Simulation summary

When the initial uptake of tricarbonyl(2,3-dimethylbutadiene)ruthenium after the inhibitor aniline (100 Pa; a layer with a one-molecule gap in each cell wherever it stays) on pristine TiN(100) compared to amorphous Si₃N₄ bearing NH₂ (4.3 nm⁻²) and NH (4.3 nm⁻²) (precursor partial pressure 10 Pa) is calculated with transition-state theory on rev-vdW-DF2//r2SCAN+rVV10 (no better than guessing on published processes) (remark: this method missed its lab check on sticking probabilities; first steps on ideal surfaces, not a film's selectivity; one patch of a glass that a learned potential made; the limits are for a further step that takes 1 s or no time; the slab has a lower form; this approach missed its lab check on selectivity; uptake on TiN(100) is rough), the lower limit of log10 of the uptake rate on TiN(100) over that on Si₃N₄ at 150 °C is -14.0, the lower limit of log10 of the uptake rate on TiN(100) over that on Si₃N₄ at 250 °C is -11.8, the lower limit of log10 of the uptake rate on TiN(100) over that on Si₃N₄ at 350 °C is -10.3, the upper limit of lg(R_TiN(100)/R_Si₃N₄) at T = 150 °C is -1.1, the upper limit of lg(R_TiN(100)/R_Si₃N₄) at T = 250 °C is -1.4 and the upper limit of lg(R_TiN(100)/R_Si₃N₄) at T = 350 °C is -1.5.